Calculated properties

Task: estimate the r²SCAN result for B2 IrAl in Pm-3m.
Answer: minimum over directions of the r2SCAN phonon-limited resistivity ρ at room temperature 3.28 μΩ·cm, r2SCAN electrical resistivity anisotropy ratio (max/min) 1, ρ<sub>ph</sub>(77 K) from Ziman's formula with r2SCAN 0.48 μΩ·cm, temperature coefficient of resistivity (TCR) due to electron-phonon scattering at room temperature 0.38 % per K, Drude mean free time of electrons at room temperature from the r2SCAN functional 78.6 fs and ħω_p (r²SCAN) 4.36 eV

Task: estimate the r²SCAN result for Li2SrCu2As2 in R-3m.
Answer: minimum over directions of the r2SCAN phonon-limited resistivity ρ at room temperature 48.37 μΩ·cm, r2SCAN electrical resistivity anisotropy ratio (max/min) 1.73, ρ<sub>ph</sub>(77 K) from Ziman's formula with r2SCAN 8.68 μΩ·cm, r2SCAN phonon-limited TCR at room temperature 0.37 % per K, Drude mean free time of electrons at room temperature from the r2SCAN functional 32.3 fs and ħω_p (r²SCAN) 1.64 eV

Q: What does r²SCAN give for SrIn2 in Imma?
A: The minimum over directions of the r2SCAN phonon-limited resistivity ρ at room temperature is 28.79 μΩ·cm, the r2SCAN electrical resistivity anisotropy ratio (max/min) is 2.24, the ρ<sub>ph</sub>(77 K) from Ziman's formula with r2SCAN is 8.73 μΩ·cm, the r2SCAN phonon-limited TCR at room temperature is 0.343 % per K, the Drude mean free time of electrons at room temperature from the r2SCAN functional is 13.6 fs and the ħω_p (r²SCAN) is 2.95 eV.

Q: What does r²SCAN give for AlLi<sub>2</sub>Mg in F-43m, #216?
A: The minimum over directions of the r2SCAN phonon-limited resistivity ρ at room temperature is 7.77 μΩ·cm, the r2SCAN electrical resistivity anisotropy ratio (max/min) is 1, the ρ<sub>ph</sub>(77 K) from Ziman's formula with r2SCAN is 0.86 μΩ·cm, the r2SCAN phonon-limited TCR at room temperature is 0.39 % per K, the Drude mean free time of electrons at room temperature from the r2SCAN functional is 15.8 fs and the ħω_p (r²SCAN) is 6.31 eV.

Q: What does r²SCAN give for YbCu2Al2 in I4/mmm?
A: The minimum over directions of the r2SCAN phonon-limited resistivity ρ at room temperature is 7.95 μΩ·cm, the r2SCAN electrical resistivity anisotropy ratio (max/min) is 1.48, the ρ<sub>ph</sub>(77 K) from Ziman's formula with r2SCAN is 1.43 μΩ·cm and the r2SCAN phonon-limited TCR at room temperature is 0.367 % per K.

Q: What does r²SCAN give for Al<sub>2</sub>LiPd in Fm-3m, #225?
A: The minimum over directions of the r2SCAN phonon-limited resistivity ρ at room temperature is 5.79 μΩ·cm, the r2SCAN electrical resistivity anisotropy ratio (max/min) is 1, the ρ<sub>ph</sub>(77 K) from Ziman's formula with r2SCAN is 0.69 μΩ·cm, the r2SCAN phonon-limited TCR at room temperature is 0.394 % per K, the Drude mean free time of electrons at room temperature from the r2SCAN functional is 16.0 fs and the ħω_p (r²SCAN) is 7.27 eV.

Task: estimate the r²SCAN result for AlRhTh in P-62m, #189.
Answer: minimum over directions of the r2SCAN phonon-limited resistivity ρ at room temperature 29.72 μΩ·cm

Task: estimate the r²SCAN result for rock-salt ScSe in Fm-3m.
Answer: minimum over directions of the r2SCAN phonon-limited resistivity ρ at room temperature 65.47 μΩ·cm

Q: What does r²SCAN give for diiridium phosphide in Fm-3m, #225?
A: The minimum over directions of the r2SCAN phonon-limited resistivity ρ at room temperature is 3.83 μΩ·cm, the r2SCAN electrical resistivity anisotropy ratio (max/min) is 1, the ρ<sub>ph</sub>(77 K) from Ziman's formula with r2SCAN is 0.62 μΩ·cm, the r2SCAN phonon-limited TCR at room temperature is 0.37 % per K, the Drude mean free time of electrons at room temperature from the r2SCAN functional is 20.3 fs and the ħω_p (r²SCAN) is 7.94 eV.

Q: What does r²SCAN give for PSSc<sub>2</sub> in R-3m, #166?
A: The minimum over directions of the r2SCAN phonon-limited resistivity ρ at room temperature is 14.19 μΩ·cm, the r2SCAN electrical resistivity anisotropy ratio (max/min) is 1.2, the ρ<sub>ph</sub>(77 K) from Ziman's formula with r2SCAN is 1.35 μΩ·cm, the r2SCAN phonon-limited TCR at room temperature is 0.398 % per K, the Drude mean free time of electrons at room temperature from the r2SCAN functional is 12.7 fs and the ħω_p (r²SCAN) is 5.06 eV.

Q: What does r²SCAN give for Be<sub>7</sub>LiOs<sub>2</sub>Si<sub>2</sub> in P3m1, #156?
A: The minimum over directions of the r2SCAN phonon-limited resistivity ρ at room temperature is 47.21 μΩ·cm, the r2SCAN electrical resistivity anisotropy ratio (max/min) is 1, the ρ<sub>ph</sub>(77 K) from Ziman's formula with r2SCAN is 3.81 μΩ·cm, the temperature coefficient of resistivity (TCR) due to electron-phonon scattering at room temperature is 0.481 % per K, the Drude mean free time of electrons at room temperature from the r2SCAN functional is 10.2 fs and the ħω_p (r²SCAN) is 3.19 eV.

Task: estimate the r²SCAN result for CaCo2Si2 in I4/mmm.
Answer: minimum over directions of the r2SCAN phonon-limited resistivity ρ at room temperature 8.44 μΩ·cm, r2SCAN electrical resistivity anisotropy ratio (max/min) 1.68, phonon-limited electrical resistivity at 77 K from the Ziman formula 1.06 μΩ·cm, r2SCAN phonon-limited TCR at room temperature 0.406 % per K, Drude mean free time of electrons at room temperature from the r2SCAN functional 24.9 fs and ħω_p (r²SCAN) 4.12 eV